## Tl4SiCS6 [P-1, No. 2]
evGW0 results
calculated bandgap energy: 2.81 eV

## RuZnGa2 [Fm-3m]
r²SCAN results
calculated bandgap energy: 0.00 eV

## Mo3S8 [P3m1, No. 156], start: r²SCAN
GW (G0W0@r2SCAN) results
calculated bandgap energy: 1.99 eV

## Lu5Si5O17 [P1, No. 1]
HSE results
calculated bandgap energy: 4.28 eV

## CsNi2B2 [C2/m, No. 12]
r²SCAN results
calculated bandgap energy: 0.00 eV

## SrCa2CdO4 [I4/mmm]
HSE results
calculated bandgap energy: 3.38 eV

## rock-salt AgF [Fm-3m, No. 225]
HSE results
calculated bandgap energy: 1.30 eV
experiment: band gap 2.8 eV

## Mg5PtV12O36 [P-1], no spin
r²SCAN results
calculated bandgap energy: 1.19 eV

## PbNiO2 [Imma]
HSE results
calculated bandgap energy: 1.50 eV

## ThGe [I4_1md, No. 109]
HSE results
calculated bandgap energy: 0.00 eV

## Th2CdZnAs2N2 [R-3m]
HSE results
calculated bandgap energy: 1.14 eV

## Hf3O [P6_322, No. 182]
r²SCAN results
calculated bandgap energy: 0.00 eV